elementary step Mo(HF)NF₂* → MoNF₂* + HF* on the Mo/N termination of β-Mo₂N(001); rev-vdW-DF2 (remark: this method missed its lab check); activation energy from the adsorbed reactant: 0.30 eV
wurtzite GaN (P6₃mc, #186), Cu incorporated on the Ga sublattice (Cu_Ga), spin state with total moment 2 μB for defect charge 0 and 1 μB for defect charge -1; HISS (remark: the carrier changes its orbital on the way; such barriers missed their lab check, and real ones can be far lower); classical electron capture barrier at charge 0 from the configuration coordinate diagram: 1.59 eV; activation barrier for capture of an electron at charge 0, Marcus model: 2.16 eV; Marcus hole-capture barrier, q = -1: 0.09 eV
H2S adsorbed on fluorinated β-Ga2O3(010), with 2.9 terminal F and 8.7 bridging F per nm², coverage 0.73 per nm², intact; r2SCAN+rVV10 (remark: the surface is metastable, as it has a lower form); shortest bond from adsorbate S to surface Ga: 2.38 Å; minimum H-bond length, adsorbate S-H···F (H···acceptor distance): 1.65 Å; largest Δr(S–H) upon adsorption: 0.040 Å
isolated neutral Sc–Tc diatomic system, screened-to-unscreened ratio of the internuclear potential, for the lowest state found; scalar-relativistic r2SCAN (remark: not checked against measurements); screening function Φ(R = 0.25 Å): 0.181; screening function Φ(R = 0.3 Å): 0.145; screening function Φ(R = 0.35 Å): 0.114; screening function Φ(R = 0.4 Å): 0.0906; screening function Φ(R = 0.45 Å): 0.0732; screening function Φ(R = 0.5 Å): 0.0598
[Ru(H₂O)₆]²⁺ in aqueous solution, singlet octahedral complex; B3LYP-D4/C-PCM with no outer waters; O–H bond length of the H with the most positive partial charge: 0.972 Å; zero-point energy (ZPE): 397.6 kJ mol⁻¹; harmonic frequency of the symmetric ruthenium–ligand stretching mode: 395 cm⁻¹; coordination number of the Ru center: 6
MgCu₂ (Fd3̄m, #227), relaxed using the r2SCAN functional; HSE06 + Boltzmann transport with a constant mean free path (remark: the same calculation in r2SCAN missed its lab check); 295 K ordinary Hall coeff. (low field, − for electrons, + for holes): -1.17 ×10⁻¹⁰ m³/C
TiAl₃ (I4/mmm, #139), Hf incorporated on the Al sublattice (Hf_Al), lowest-energy inequivalent site; PBEsol on r2SCAN geometries (remark: not checked against measurements); dissolution energy of Hf with elemental bulk Hf and Al as reference states: 0.51 eV
ZrO₂:(Al,F) in the polar Pca2₁ phase, 12.5% cation-site Al and 6.25% anion-site F, fully relaxed (zero stress), one Zr₂₈Al₄O₆₀F₄ SQS realization, single ferroelectric domain, Voigt axes 1 ∥ long lattice vector and 3 ∥ P counted from fluorite; r2SCAN+rVV10 (remark: not checked against measurements; the polar phase is strongly distorted; a more distorted form of the stress-free polar phase is lower); piezoelectric stress coefficient e33: -2.47 C/m2; piezoelectric stress coefficient e31: -2.05 C/m2; piezoelectric stress coefficient e32: -1.75 C/m2; piezoelectric stress coefficient e15: -0.36 C/m2; piezoelectric stress coefficient e24: 0.71 C/m2